Calculated properties

We ran r2SCAN meta-GGA on RhAl3 [P63/mmc] and found that its V/N is 15 A^3/atom.
We ran WC on Mg₈S₅Se₂Te [P3m1] and found that its effective mass of electrons is 0.23 m_0.
When Mg₂FeO₄ [Cmmm] (120° spin spiral) is calculated with DFT-LDA, the density of electronic states g(E) within roughly 0.4 eV on either side of the Fermi level is 0.491 states/eV per atom and the highest spin moment of any atom is 1.629 μ_B.
We ran vdW-DF-cx on Mg₂HgZnS₄ [I4̄2m] (remark: doubtful: it includes the strain energy of another functional's geometry) and found that its enthalpy of formation is -1.2 eV atom⁻¹.
We ran PET-OMat-S (machine-learned potential) on TiV₄W [F4̄3m] and found that its enthalpy of formation is 0.0 eV atom⁻¹.
We ran DFT (PBEsol) on Pd₉Ni₂Au [P4/mmm] (P = 9 GPa) and found that its volumetric strain is -3.942 %.
We ran HISS on MnFeRhGe [F4̄3m] (-0.8% (111) biaxial strain) (remark: doubtful: the run may have ended in a false, metastable or unconverged electronic or spin state) and found that its net magnetization is 1.4 μB/atom.
We ran SevenNet-l3i5 (machine-learned potential) on Fe₂Ru₄InGa [P4/mmm] and found that its B0 is 194 GPa.
When C10H2CuF12O4 [P-1] (at 1 GPa) is calculated with DD-r2SCANH, the highest spin moment of any atom is 0.809 μ_B.
We ran DFT (PBEsol) on BaTi₂AlO₆ [Cm] (+1% [001] uniaxial strain) and found that its net magnetization is 0.1 μB/atom.
When TiPd7 [P-6m2] is calculated with r2SCAN meta-GGA, the B0 is 189 GPa.
When CrNiF₆ [R3̄] ((0001) biaxial strain, ε∥ = -3%, ε⊥ = 0) is calculated with r2SCAN+rVV10, the highest spin moment of any atom is 1.820 μ_B, the E(ε) − E(0) is 7.172 meV/atom and the half-trace of the in-plane stress tensor (compression negative) is -3.931 GPa.
When CuAgSbO₃ [Pc] (P = 5 GPa) is calculated with r2SCAN meta-GGA, the theoretical minimum vertical band gap is 1.479 eV.
When HfTiMoCo [P4mm] is calculated with DFT (PBEsol) (remark: without LO-TO splitting), the maximum zone-center phonon frequency (no LO-TO splitting) is 266 cm-1.
When C₈H₈BrNS₂ [P2₁] is calculated with rVV10, the enthalpy of formation is -0.1 eV atom⁻¹.
We ran r2SCAN meta-GGA on CsCl-type PbSe (P = 6 GPa) and found that its lattice constant a is 3.652 Å, its density is 9.757 g/cm³, its mean nearest-neighbor separation is 3.163 Å, its shortest Pb nearest-neighbour distance is 3.163 Å, its longest Pb–neighbour distance in the first coordination sphere is 3.163 Å and its volumetric strain is -8.731 %. Experiment gives PbSe (clausthalite, Fm-3m) at ambient pressure a density of 8.1 g/cm³ (288 K).
When MgPb₃Sn₂Se₆ [P3m1] (-2% [112̄0] uniaxial strain) is calculated with DFT (PBEsol), the E(ε) − E(0) is 2.010 meV/atom and the uniaxial stress σ (positive in tension) is -1.203 GPa.
When NaSrTiBiO₆ [F4̄3m] is calculated with HSE06 hybrid DFT, the V/N is 13 A^3/atom.
When NbNi₄Co [F4̄3m] is calculated with DFT-LDA, the density of electronic states g(E) within roughly 0.2 eV on either side of the Fermi level is 1.052 states/eV per atom, the spin polarization ratio near the Fermi energy is -46.91 % and the highest spin moment of any atom is 1.188 μ_B.
We ran r2SCAN+D4 on Cs₂UO₂Cl₄ [C2/m] and found that its min. optical phonon freq. at Γ (imag. as negative) is 38.32 cm-1, its one-third of the trace of the high-frequency dielectric tensor is 2.806 and its direction-averaged n(0) is 1.675. Measurements on it find a refractive index of 1.695 (at 589 nm, greatest principal value).
When Ti₄Pt₅Pd [P4/mmm] is calculated with DFT (PBEsol), the B0 is 221 GPa.
When LiAuCl₂ [R3̄m] is calculated with SevenNet-0 (machine-learned potential), the enthalpy of formation is -1.1 eV atom⁻¹.
When GaAl₃N₂As₂ [Cm] (-1.5% (010) biaxial strain) is calculated with DFT (PBEsol), the density of electronic states g(E) within roughly 0.2 eV on either side of the Fermi level is 0.022 states/eV per atom, the E(ε) − E(0) is 3.315 meV/atom and the half-trace of the in-plane stress tensor (compression negative) is -2.310 GPa.
We ran r2SCAN meta-GGA on In4CdS3 [P2/c] and found that its density is 5.777 g/cm³, its mean nearest-neighbor separation is 2.767 Å, its lattice constant a is 7.014 Å, its c is 6.807 Å, its angle between the a and c axes of the conventional cell is 110.4 ° and its mean distance d_avg of the 6 nearest atoms from the Cd site is 2.975 Å.